optB88-vdW//r2SCAN+rVV10 gives the reaction HfCp(OMe)3 → Hf(C5H5)(OMe)2* + OMe* (HfCp(OMe)3 = (cyclopentadienyl)trimethoxohafnium) on amorphous Al2O3 surface with an OH density of 7.2 nm⁻² (surface cell area 1.11 nm²) (remark: r2SCAN+rVV10 missed its lab check on barriers; a lower path may exist; crowded by its periodic images; one patch of a glass that a learned potential made; the slab has a lower form) an activation barrier (from the adsorbed state) of 0.60 eV and a transition-state energy (relative to the separated reactants) of -1.37 eV.
HSE06+rVV10 on r2SCAN+rVV10 geometries gives one Hf atom on free-standing graphene with a 21.8° tilt boundary of pentagons and heptagons (remark: not checked against measurements; assumes that the spin changes freely) a barrier to pass through the sheet from where it lands of 4.96 eV.
HISS gives an O vacancy with 2 N in place of 2 O beside it near the interface of amorphous Al2O3 on bixbyite In2O3(001) (0.1 Å into the amorphous Al2O3 from interface 1) (remark: one site in one model; a metastable level in HSE06; includes a wider rearrangement of the stack; the same calculation in HSE06 missed its lab check) a transition level above valence band of bixbyite In2O3 (+2/+1) of 2.25 eV and a transition level above valence band of bixbyite In2O3 (+1/0) of 2.16 eV.
optB88-vdW//rev-vdW-DF2 predicts that adsorbed layer of Cl atoms on Cu(111) (supercell area of 0.9 nm²) has a mean formation energy per adsorbate (1.1 per nm², against Cl2(g)) of -1.98 eV, a mean formation energy per adsorbate (3.3 per nm², against Cl2(g)) of -1.99 eV, a mean formation energy per adsorbate (4.4 per nm², against Cl2(g)) of -2.00 eV, a mean formation energy per adsorbate (5.5 per nm², against Cl2(g)) of -1.99 eV, a mean formation energy per adsorbate (6.7 per nm², against Cl2(g)) of -1.96 eV and a mean formation energy per adsorbate (7.8 per nm², against Cl2(g)) of -1.90 eV.